Calculated properties

## clean (0001) facet of Ru, MoCl5 adsorbed on a full inhibitor layer of 3-hexyne (bound by hexyne → C6H9* + ½ H2; 3.2 per nm²), less one molecule per cell,, 1.57 nm² periodic slab model
transition-state theory on rev-vdW-DF2//r2SCAN+rVV10 results
remark: not checked against measurements; its electronic state is in doubt; with estimated vibrations
Arrhenius E_des for intact molecular desorption at 400 °C: 2.06 eV
log10 of the rate coefficient for molecular desorption in s⁻¹ at 250 °C: -1.3
log10 of the rate coefficient for molecular desorption in s⁻¹ at 400 °C: 3.2
log10 of the rate coefficient for molecular desorption in s⁻¹ at 550 °C: 6.0

## diamond cubic Si (space group Fd-3m, cubic), H_{i}-O_{i} pair, charge +1, Cs symmetry, local vibrational mode: the 3rd highest of 4, shared by the defect's O and H
RPBE at r2SCAN's lattice results
vibrational wavenumber in the harmonic approximation using a cell with 64 sites and a single k point: 978 cm-1

## zinc blende Al0.75Sc0.25N with Ca on 2.08% of the cation sites and Hf on 2.08% of the cation sites, stress-free, one quasi-random Al34Sc12HfCaN48 cell
HSE06 on r2SCAN+rVV10 geometries results
remark: not checked against measurements
energy above the wurtzite phase: 119.5 meV per formula unit

## amorphous HfO2 with 6.7 OH per nm², reaction O-H* + HfCp(NMe2)3 → O-Hf(C5H5)(NMe2)2* + HNMe2 (HfCp(NMe2)3 = (cyclopentadienyl)tris(dimethylamido)hafnium) at a full inhibitor layer of ethanethiol (bound by EtSH + OH* → C2H5S* + H2O; 3.3 per nm²), less one molecule per cell,, 1.19 nm² cell
rev-vdW-DF2//r2SCAN+rVV10 results
remark: not checked against measurements; one patch of a glass that a learned potential made
reaction energy between isolated reactants and isolated products: -0.95 eV

## the gas-phase dissociative ionization e⁻ + AlEt2 → AlEt⁺ + C2H5 + 2 e⁻
B2GP-PLYP-D3(BJ)//ωB97X-D3(BJ) results
remark: not checked against measurements
reaction threshold energy from thermochemistry at 0 K: 9.03 eV

## alpha-quartz SiO2 (space group P3221), Al on Si's site next to interstitial F, charge -1, spin 1/2, about C1 symmetry, nucleus: O with 1 Si at 1.70 Å and 1 Al at 1.83 Å, with the most spin
PBEsol on HSE06 geometries results
¹⁷O isotropic hyperfine coupling constant: -23.5 MHz
A_dip(¹⁷O) (A∥ = A_iso + 2A_dip): -100 MHz
nuclear quadrupole coupling constant of ¹⁷O: -8.75 MHz
Voronoi atomic spin population ρ: 0.631 electrons

## non-crystalline InGaZnO4 formed by cooling at 3 kelvin per picosecond, In atom (bonded to 6 O; 3.92 Å from the defect) at an O vacancy holding one H (charge -1; as H on metal; the missing O was bonded to 2 In and 1 Zn; nearest metals In at 1.8 Å, In at 1.8 Å, Zn at 2.0 Å, Ga at 3.0 Å and Ga at 3.4 Å)
LAK on r2SCAN geometries results
remark: such values missed their lab check, which had only other elements; a learned potential made the glass; metals trap two of the electrons, and in HSE06 such forms are almost never as stable as charge +1; the sign means little, as η is near 1
¹¹⁵In NQCC (C_Q): -136 MHz

## SiMe3Cl adsorbed on bare α-Al2O3(0001), non-dissociative adsorption, θ = 0.73 nm⁻²
ωB97M-V//r2SCAN+rVV10 results
remark: not checked against measurements; at best metastable, as a reacted form is lower in r2SCAN+rVV10
Ead (negative values indicate attraction to the surface): -1.15 eV

## amorphous InGaZnO_x (In/Ga/Zn molar ratio 1/2/1), Zn atom (bonded to 4 O at 1.93 to 2.06 Å), no defects, quench #1
r2SCAN with semicore states results
remark: such values missed their lab check; a learned potential made the glass
⁶⁷Zn quadrupole coupling constant (C_Q): -20.6 MHz

## InGaZnO4 (R3m) with H on 6.25% of the O sites (3.1×10²¹ cm⁻³), crystal with Ga and Zn in separate layers, periodic array of neutral dopants, site beside 1 Ga and 3 Zn, at the undoped r2SCAN lattice, no spin-orbit coupling
TASK on r2SCAN geometries results
remark: the same calculation in HSE06 missed its lab check; the Fermi level is uncertain
EF relative to the VB edge: 4.585 eV
increase in the optical gap ΔEg,opt: 1.923 eV

## β-N4Si3 (space group P63/m, hexagonal), Ag_{i} center, most stable geometry for each charge state
HSE06 results
remark: not checked against measurements
(0/-1) CTL above the VBM: 4.68 eV
pressure coefficient of the (0/-1) transition level relative to the valence band maximum: 1 meV/GPa
pressure coefficient of EC − ε(0/-1): 13 meV/GPa

## amorphous InGaZnO_x (In/Ga/Zn molar ratio 5/1/6), O atom (neighbours Zn at 1.91 Å (which has 4 O), In at 2.15 Å (5 O), In at 2.35 Å (6 O), In at 2.43 Å (6 O); 2.79 Å from the defect) at an O vacancy (charge +2; the missing O was bonded to 2 In and 2 Zn; nearest metals Zn at 1.9 Å, In at 2.2 Å, In at 2.3 Å, Zn at 2.6 Å and Ga at 3.2 Å)
LAK with a full core hole on r2SCAN geometries results
remark: such values missed their lab check; a learned potential made the glass
O K-edge onset energy relative to that of the same atom in the defect-free cell: -0.50 eV
defect-induced shift of the same atom's O K-edge absorption centroid: -0.13 eV

## N on O's site in amorphous In-Ga-Zn oxide (In:Ga:Zn = 10:1:1), at an O site originally bonded to Ga at 1.84 Å, In at 2.04 Å, In at 2.14 Å
r²SCAN results
remark: a learned potential made the glass; not checked against measurements, and a related check on crystals missed; one site in one model
reaction energy for filling the oxygen vacancy with ½N2 (charge state 0 → -1, Fermi level at the CBM, negative if favorable): 1.02 eV
reaction energy for filling the oxygen vacancy with ½N2 (charge state +2 → -1, Fermi level at the CBM, negative if favorable): 1.42 eV

## gas-phase reaction SbEt3 + HF → SbEt2F + C2H6
ωB97M-V//PBE0-D3(BJ) results
remark: not checked against measurements
molar enthalpy of reaction, Δ_rH_m, at 298 K: -83.1 kJ mol⁻¹
ΔrG (298 K, 1 bar): -89 kJ mol⁻¹
ΔrG (500 K, 1 bar): -94 kJ mol⁻¹
ΔrG (700 K, 1 bar): -98 kJ mol⁻¹

## Ta on Mo's site in free-standing monolayer MoS2 (2H) under 4% biaxial tension
rev-vdW-DF2 results
remark: such values missed their lab check
(0/-1) CTL above the VBM: 0.44 eV
(0/-1) CTL below the CBM: 0.47 eV
charge-state transition energy E(0/-1) on the absolute vacuum scale: -5.50 eV

## the gas-phase dissociative electron attachment e⁻ + GeMeF → GeMe⁻ + F
B2GP-PLYP-D3(BJ)//ωB97X-D3(BJ) results
remark: not checked against measurements
reaction threshold energy from thermochemistry at 0 K: 4.69 eV

## pristine AlN (10-10) facet, Cl atom (bonded to 2 Al of the surface) of reacted AlCl3 (split into AlCl2 (on Al and N) and Cl (on Al)), surface concentration Γ = 1.08 nm⁻²
HSE06 ΔSCF on r2SCAN+rVV10 geometries results
remark: not checked against measurements; other products may be lower
Cl 2p3/2 binding energy shift relative to Cl bonded to Al in gas-phase AlCl3: -2.79 eV

## O/TiN(111) (1 ML in bulk-continuation N sites, 1/3 of the O present as OH), intact adsorbed GaMe3, surface concentration Γ = 1.08 nm⁻²
r2SCAN on r2SCAN+rVV10 geometries results
remark: an idealized termination
work function of the adsorbate-covered surface: 4.18 eV

## Si–Ge bond-breaking step in the wet etching of SiGe (modeled by the SiH2(GeH3)-GeH3 cluster) by aqueous HF with acetic acid, 3 additional explicit water molecules, 1 M preassociated etchant, associative pathway
PBE0-D3(BJ)/SMD//B3LYP-D4 results
remark: this method missed its lab check; the change with temperature is unreliable; ωB97M-V's barriers for Ge and SiGe are far above those from measured etch rates
lg(k/s⁻¹) per bond from Eyring theory at 80 °C and c(preassociated etchant) = 1 mol/L: -3.2

## h-BN (space group P63/mmc, hexagonal), P_{i} center, Δμi = 0 for all elements, relative to the elemental phases
HSE06 results
remark: a lower state may be missing; not checked against measurements
E_form (EF at midgap): 5.86 eV
equilibrium charge state for a mid-gap Fermi level: 0.00 e
charge-state +3 formation energy (EF at the VB maximum): 2.86 eV
charge-state +2 formation energy (EF at the VB maximum): 3.28 eV
charge-state +1 formation energy (EF at the VB maximum): 4.01 eV
charge-state 0 formation energy (EF at the VB maximum): 5.86 eV

## Ir(111), with a quarter layer of O in fcc hollows (2×2), reacted GeCl4 (split into ClGe (on Ir) and 3 × Cl (on Ir)), coverage 0.98 per nm²
r2SCAN on r2SCAN+rVV10 geometries results
remark: other products may be lower
work function of the adsorbate-covered surface: 6.18 eV

## MoOCl4 + SiH3 → MoOCl3 + SiH3Cl reaction with all species adsorbed on the Si-terminated (112) surface of the tetragonal phase of MoSi2
r2SCAN+rVV10//rev-vdW-DF2 results
remark: the same calculation in rev-vdW-DF2 missed its lab check; the surface itself rearranges; the path may rise further; only an estimate, as no saddle converged
transition-state energy relative to the separately adsorbed reactants: 0.62 eV

## isolated neutral Si–Bi atom pair, lowest-energy state found, μ > 0 for Bi(δ+) polarity
scalar-relativistic r2SCAN results
dipole moment μ at an interatomic distance of 0.25 Å: 0.16 D
dipole moment μ at an interatomic distance of 0.3 Å: 1.21 D
dipole moment μ at an interatomic distance of 0.35 Å: 2.29 D
dipole moment μ at an interatomic distance of 0.4 Å: 2.73 D
dipole moment μ at an interatomic distance of 0.45 Å: 0.44 D
dipole moment μ at an interatomic distance of 0.5 Å: -1.18 D

## Mo(110), with half a layer of O in threefold hollows (2×1), surface Mo atom (bonded to O and 10 Mo, and to O of the adsorbate; 1.0 Å below the adsorbate-free surface's top heavy atom) beside intact adsorbed CO2, coverage 0.89 per nm²
r2SCAN on r2SCAN+rVV10 geometries results
ground-state Bader charge of Mo: 0.68 e
Bader charge on Mo in the core-hole state, including the charge of the hole: 0.23 e